DFT results

We ran SevenNet-0 (machine-learned potential) on O$_4$SnTe (space group Cmmm) and found that its lowest optical phonon at the zone centre (negative if imaginary) is -127.8 cm⁻¹.
We ran MACE-MPA-0 (machine-learned potential) on Pb$_2$ZrTiO$_6$ (PZT 50/50) (space group Pmm2) ((001) plane strained biaxially by +0.5%) and found that its lowest optical phonon at the zone centre (negative if imaginary) is 36.96 cm⁻¹.
We ran GFN1-xTB (tight binding) on Pb$_3$Se$_2$Te (space group P$\bar{3}$m1) (under biaxial strain of +1.5% in the (0001) plane, other dimensions fixed) and found that its lowest optical phonon at the zone centre (negative if imaginary) is -72.38 cm⁻¹.
We ran PET-OMAD-S (machine-learned potential) on Cd$_2$SeTe (space group R3m) and found that its lowest optical phonon at the zone centre (negative if imaginary) is 28.14 cm⁻¹.
When 2H-WSSe (space group P63mc) is calculated with PET-OMat-S+D3(BJ) (machine-learned potential), the lowest optical phonon at the zone centre (negative if imaginary) is 23.35 cm⁻¹.
When O3-sodium chromite (space group R$\bar{3}$m) ([1$\bar{1}$00] axis strained by -3%, remaining dimensions unchanged) is calculated with MACE-MPA-0+D3(BJ) (machine-learned potential) (remark: not the ground state), the lowest optical phonon at the zone centre (negative if imaginary) is 186.9 cm⁻¹.
We ran DFT (PBEsol) on tetragonal silver gallium sulfide and found that its lowest optical phonon at the zone centre (negative if imaginary) is 34.81 cm⁻¹.
When Ni2PAs (space group P-6m2) (+2% biaxial strain in the (0001) plane) is calculated with DFT-LDA, the lowest optical phonon at the zone centre (negative if imaginary) is 93.54 cm⁻¹.
We ran PET-OMat-S (machine-learned potential) on CoSe (space group P63/mmc) and found that its lowest optical phonon at the zone centre (negative if imaginary) is 84.36 cm⁻¹.
We ran SevenNet-l3i5 (machine-learned potential) on Ta3SbSe10 (space group Pmm2) and found that its lowest optical phonon at the zone centre (negative if imaginary) is -137.1 cm⁻¹.
When Al$_2$Pt$_3$Ti (space group P$\bar{3}$m1) is calculated with EAM (force field), the lowest optical phonon at the zone centre (negative if imaginary) is 51.60 cm⁻¹.
We ran PET-MAD-S 1.6 (machine-learned potential) on GeSi$_3$TaW (space group Cm) and found that its lowest optical phonon at the zone centre (negative if imaginary) is 142.9 cm⁻¹.
We ran MACE-MPA-0 (machine-learned potential) on Mg$_2$Pb$_4$SSe$_4$Te (space group Amm2) and found that its lowest optical phonon at the zone centre (negative if imaginary) is -116.5 cm⁻¹.
When MgO$_7$Zn$_6$ (space group R3m) is calculated with rigid-ion Morse (force field), the lowest optical phonon at the zone centre (negative if imaginary) is 40.58 cm⁻¹.
We ran SevenNet-l3i5 (machine-learned potential) on NbMnCoTl (space group F-43m) (remark: not the ground state) and found that its lowest optical phonon at the zone centre (negative if imaginary) is 58.93 cm⁻¹.
We ran DFT (PBE) on PbSnSSe (space group Pmm2) (-2.25% biaxial strain in the (001) plane) and found that its lowest optical phonon at the zone centre (negative if imaginary) is 43.91 cm⁻¹.
When alpha-GaHO$_2$ (space group Pnma) is calculated with DFT (PBEsol), the lowest optical phonon at the zone centre (negative if imaginary) is 107.5 cm⁻¹, the mean electronic relative permittivity is 3.789 and the long-wavelength refractive index (mean over directions) is 1.946. In experiments on it, the refractive index is 1.827 (at 589 nm).
We ran SevenNet-0 (machine-learned potential) on Al$_4$CoNiPt$_2$ (space group Pm) and found that its lowest optical phonon at the zone centre (negative if imaginary) is 63.11 cm⁻¹.
We ran DFT-LDA on delafossite copper indium oxide (space group R$\bar{3}$m) ((10$\bar{1}$0) plane strained biaxially by +1%) and found that its lowest optical phonon at the zone centre (negative if imaginary) is 118.6 cm⁻¹.
When NaSn$_2$ (space group I4/mmm) is calculated with DFT (PBEsol), the lowest optical phonon at the zone centre (negative if imaginary) is 102.0 cm⁻¹.
We ran DFT (PBE) on HfO$_4$Sn (space group P$\bar{4}$m2) and found that its lowest optical phonon at the zone centre (negative if imaginary) is 40.99 cm⁻¹, its mean electronic relative permittivity is 5.259 and its long-wavelength refractive index (mean over directions) is 2.293.
We ran DFT (PBEsol) on alpha-quartz SiO2 (space group P3221) (+3.6% biaxial strain in the (0001) plane, other dimensions held) and found that its lowest optical phonon at the zone centre (negative if imaginary) is 88.98 cm⁻¹, its mean electronic relative permittivity is 2.388, its long-wavelength refractive index (mean over directions) is 1.545 and its birefringence (extraordinary less ordinary index) is -0.002. In experiments on unstrained SiO2 (quartz, P3121), the refractive index is 1.54 (at 633 nm) and the size of the birefringence is 0.009 (approximate value). In experiments on unstrained SiO2 (α-quartz, P3121), the electronic permittivity is 2.4.
When AlBNP (space group P3m1) (-3% biaxial strain in the (0001) plane) is calculated with DFT (PBE), the lowest optical phonon at the zone centre (negative if imaginary) is 186.2 cm⁻¹.
We ran DFT (PBEsol) on InGaSb2 (space group P3m1) and found that its lowest optical phonon at the zone centre (negative if imaginary) is 30.78 cm⁻¹.